Crystal  Symmetry  Case  Functional  Remark  Result
SrH2PbO2BrCl  Cm  +3% strain along [100], no Poisson relaxation  MS0  -  energy relative to the unstrained structure 1.676 meV atom⁻¹; σ_uniaxial (tensile > 0) 1.193 GPa
silver aluminum selenide (AgAlSe2)  P3m1  (0001) in-plane biaxial strain of -1%  PBEsol  -  energy relative to the unstrained structure 1.680 meV atom⁻¹; average in-plane stress (tensile positive) -1.277 GPa
ordered AlP0.8As0.2  I-4m2  -3.6% strain along [100], no Poisson relaxation  GFN1-xTB (tight binding)  -  energy relative to the unstrained structure 11.72 meV atom⁻¹; σ_uniaxial (tensile > 0) -5.043 GPa
RbNbSe3  Cmc2_1  +2% equibiaxial strain in (001), other strain components zero  r2SCAN  -  energy relative to the unstrained structure 2.819 meV atom⁻¹; average in-plane stress (tensile positive) 0.715 GPa
B1 titanium carbide  -  ε_[001] = -0.75%, uniaxial  PET-MAD-S 1.6 (machine-learned potential)  -  energy relative to the unstrained structure 0.840 meV atom⁻¹; σ_uniaxial (tensile > 0) -3.509 GPa
Ga3AlAs2Sb2  R3m  -1% uniaxial strain along [1-100]  LDA  -  energy relative to the unstrained structure 0.573 meV atom⁻¹; σ_uniaxial (tensile > 0) -0.795 GPa
Fe4HfSi3  P4/mmm  (001) in-plane biaxial strain of -3%  PBEsol  -  energy relative to the unstrained structure 28.22 meV atom⁻¹; average in-plane stress (tensile positive) -12.74 GPa
ordered Hf0.2Ti0.8S2  C2/m  (001) in-plane biaxial strain of -1.6%  rVV10  -  energy relative to the unstrained structure 3.493 meV atom⁻¹; average in-plane stress (tensile positive) -1.712 GPa
paramontroseite VO2  Pnma  +2% biaxial strain in the (001) plane  MACE-MPA-0 (machine-learned potential)  doubtful: it relaxed to a cell whose proportions differ from the given one's by over 8%  energy relative to the unstrained structure 8.165 meV atom⁻¹; average in-plane stress (tensile positive) 5.733 GPa
CdHgZn2Te4  Cm  ε_[100] = +2%, uniaxial  r2SCAN  -  energy relative to the unstrained structure 2.416 meV atom⁻¹; σ_uniaxial (tensile > 0) 1.222 GPa
AlB2P3  P3m1  ε_[0001] = +1.5%, uniaxial  PBEsol  -  energy relative to the unstrained structure 2.424 meV atom⁻¹; σ_uniaxial (tensile > 0) 3.462 GPa
ordered NiSn1.25Ge0.75  P-43m  ε_[001] = +2.4%, uniaxial  r²SCAN+SOC  -  energy relative to the unstrained structure 4.081 meV atom⁻¹; σ_uniaxial (tensile > 0) 3.017 GPa
ordered ZnS0.5Te0.5  P3m1  (11-20) in-plane biaxial strain of +2.4%  r2SCAN  -  energy relative to the unstrained structure 9.673 meV atom⁻¹; average in-plane stress (tensile positive) 2.650 GPa
bct silicon  I4/mmm  +1.5% strain along [001], no Poisson relaxation  CHGNet 0.3.0 (machine-learned potential)  -  energy relative to the unstrained structure 2.565 meV atom⁻¹; σ_uniaxial (tensile > 0) 2.331 GPa
Ba2Sn3O8  C2/m  +0.75% biaxial strain in the (001) plane  r2SCAN  -  energy relative to the unstrained structure 0.740 meV atom⁻¹; average in-plane stress (tensile positive) 0.968 GPa
Cd2Mg3S2Te3  R3m  +2% equibiaxial strain in (0001), other strain components zero  PET-MAD-S 1.6 (machine-learned potential)  -  energy relative to the unstrained structure 6.971 meV atom⁻¹; average in-plane stress (tensile positive) 1.800 GPa
Ta3Mn3Ir3Al2Tl  Imm2  -2.25% biaxial strain in the (001) plane, other dimensions held  PET-OMat-S (machine-learned potential)  -  energy relative to the unstrained structure 25.03 meV atom⁻¹; average in-plane stress (tensile positive) -12.67 GPa
chalcostibite copper antimony disulfide  -  +1% strain along [001], no Poisson relaxation  r2SCAN  -  energy relative to the unstrained structure 0.404 meV atom⁻¹; σ_uniaxial (tensile > 0) 0.596 GPa
Ca3SeC3  P-6m2  -2.25% uniaxial strain along [0001]  r2SCAN  -  energy relative to the unstrained structure 3.994 meV atom⁻¹; σ_uniaxial (tensile > 0) -2.998 GPa
Mg2BeS3  Cc  +1.5% [010]/[001] shear strain  r2SCAN  -  energy relative to the unstrained structure 0.509 meV atom⁻¹; τ 0.554 GPa
KTlPb2Cl6  R3  (10-10) in-plane biaxial strain of +3%  LDA  -  energy relative to the unstrained structure 2.104 meV atom⁻¹; average in-plane stress (tensile positive) 0.416 GPa
β-beryllium oxide  -  (110) in-plane biaxial strain of +1.5%  Tersoff (force field)  -  energy relative to the unstrained structure 4.542 meV atom⁻¹; average in-plane stress (tensile positive) 5.635 GPa
BaAgSeF  P4/nmm  +3% uniaxial strain along [100], other dimensions held  PET-OMAD-S+D3(BJ) (machine-learned potential)  -  energy relative to the unstrained structure 5.916 meV atom⁻¹; σ_uniaxial (tensile > 0) 2.977 GPa
beta-gallium oxide  C2/m  +2.4% equibiaxial strain in (100), other strain components zero  PET-OMat-S (machine-learned potential)  -  energy relative to the unstrained structure 13.32 meV atom⁻¹; average in-plane stress (tensile positive) 7.633 GPa
Pd2Ag2Al  I4/mmm  +4.5% [100]/[001] shear strain  EAM (force field)  -  energy relative to the unstrained structure 5.442 meV atom⁻¹; τ 2.400 GPa
ordered Cs0.4Li0.6At  C2/m  (100) in-plane biaxial strain of +2.4%  PBEsol  -  energy relative to the unstrained structure 1.901 meV atom⁻¹; average in-plane stress (tensile positive) 0.307 GPa
AlB2N3  Imm2  (010) in-plane biaxial strain of +2%  PBEsol  -  energy relative to the unstrained structure 11.63 meV atom⁻¹; average in-plane stress (tensile positive) 12.63 GPa
HfO2  P42/nmc  +2.4% biaxial strain in the (100) plane, other dimensions held  rev-vdW-DF2  -  energy relative to the unstrained structure 13.86 meV atom⁻¹; average in-plane stress (tensile positive) 8.557 GPa
spinel zinc gallate  -  ε_[110] = +1.5%, uniaxial  r2SCAN  -  energy relative to the unstrained structure 1.690 meV atom⁻¹; σ_uniaxial (tensile > 0) 3.487 GPa
Cd4SSeTe2  R3m  (0001) in-plane biaxial strain of -1%  PBEsol  -  energy relative to the unstrained structure 1.478 meV atom⁻¹; average in-plane stress (tensile positive) -0.790 GPa
zinc sulfide (ZnS)  P3m1  (10-10) in-plane biaxial strain of -0.5%  Stillinger-Weber (force field)  -  energy relative to the unstrained structure 0.306 meV atom⁻¹; average in-plane stress (tensile positive) -0.510 GPa
ordered Si0.25Ge0.75  R3m  (0001) in-plane biaxial strain of -1.5%  Tersoff (force field)  -  energy relative to the unstrained structure 6.109 meV atom⁻¹; average in-plane stress (tensile positive) -3.037 GPa